Computed values

[rev-vdW-DF2//r2SCAN+rVV10] bare TiN(100) surface, reaction C8H18O3P* + H2 → OctPO3H2 + H* at a full inhibitor layer of octylphosphonic acid (bound by OctPO3H2 → PC8H18O3* + ½ H2; 5.0 per nm²), A = 1.78 nm² per cell (remark: r2SCAN+rVV10 missed its lab check on layers' densities and losses; the saddle may be that of another motion): activation barrier from the adsorbed state = 1.61 eV, transition-state energy referenced to the reactants at infinite separation = 1.54 eV
[optB88-vdW//r2SCAN+rVV10] non-crystalline HfO2 with 6.7 surface OH groups per square nanometer, reaction Hf(OiPr)4 → Hf(OiPr)3* + OiPr* (Hf(OiPr)4 = tetraisopropoxohafnium), A = 2.39 nm² per cell (remark: r2SCAN+rVV10 missed its lab check on barriers; one patch of a glass that a learned potential made; other bonds change too; the saddle may be that of another motion): activation barrier from the adsorbed state = 1.53 eV, transition-state energy referenced to the reactants at infinite separation = -1.84 eV